| Compound | System | Method | Remark | Result |
|---|---|---|---|---|
| amorphous In-Zn-O with In:Zn = 2:1 | nearest metal to an H on metal at interstitial H (charge -1) | r2SCAN ΔSCF | not checked against measurements; a learned potential made the glass; most sites probably have a lower form | scatter (1σ) of the core-level Zn 2p binding-energy shift (over 4 sites where that is Zn) 0.20 eV |
| reaction of MoBr$_{4}$ with Si$_{2}$H$_{6}$ to form Mo(SiH$_{3}$)Br$_{3}$ and SiH$_{3}$Br in the gas phase | - | PW6B95-D3(BJ)//ωB97X-D3(BJ) | not checked against measurements | reaction enthalpy at 298 K 9.8 kJ/mol |
| non-crystalline InGaZnO$_{4}$ | Ga atom (with a share of the trapped electrons; neighbours O at 1.85, 1.88 and 1.90 Å; nearest metal In at 2.64 Å; 1.59 Å from the defect) at an O vacancy (charge 0; the missing O was bonded to 1 In, 1 Ga and 1 Zn; nearest metals In at 1.4 Å, Ga at 1.6 Å, Zn at 2.3 Å, Zn at 2.8 Å and Zn at 3.0 Å) | HSE06 on r2SCAN geometries | such values missed their lab check; a learned potential made the glass; the sign means little, as η is near 1 | quadrupole coupling C_Q of ⁷¹Ga -15.3 MHz; field-gradient asymmetry η 0.93 |
| wurtzite Al$_{0.67}$Sc$_{0.33}$N doped with 16.7% La on the cation sites | fully relaxed, single Al$_{24}$Sc$_{16}$La$_{8}$N$_{48}$ SQS | HSE06 | - | longitudinal sound speed along c at open circuit 7.41 km/s |
| surface reaction IrF* → Ir* + F* on the Al/Ir-terminated IrAl(110) surface | - | harmonic transition-state theory on RPBE//rev-vdW-DF2 | - | log10 of the forward rate constant in s⁻¹ (200 °C) 0.4; log10 of the forward rate constant in s⁻¹ (300 °C) 2.5; log10 of the forward rate constant in s⁻¹ (400 °C) 4.0; log10 of the backward rate constant in s⁻¹ (300 °C, per site at unit coverages) 4.4 |
| Al(110) surface carrying 26.7 adsorbed fluorine atoms per nm², with no termination before adsorption | reaction HF(g) → F(surface) + 1/2 H2(g), 0.90 nm² surface cell | rev-vdW-DF2//r2SCAN+rVV10 | r2SCAN+rVV10 missed its lab check; a rebuilt layer, which a real surface needn't reach | mean reaction energy (from zero up to this coverage) -1.98 eV |
| Ti(N(CH3)2)2Cl2 adsorbed on Al-terminated γ-TiAl(110) | - | detailed balance with unit sticking on r2SCAN+rVV10//rev-vdW-DF2 | the same calculation in rev-vdW-DF2 missed its lab check on binding energies; the slab's lower magnetic state isn't used | log10 of the desorption rate constant in s⁻¹ (200 °C) -3.9; log10 of the desorption rate constant in s⁻¹ (300 °C) 0.5; log10 of the desorption rate constant in s⁻¹ (400 °C) 3.6 |
| interstitial hydrogen in amorphous indium gallium oxide (In:Ga = 1:5) | 180-atom model no. 8 | HSE06 (relaxed in HSE06) | a learned potential made the glass; the activation energy is too high, to judge by measurements | long-range migration barrier from the deepest site (charge +1) 1.35 eV |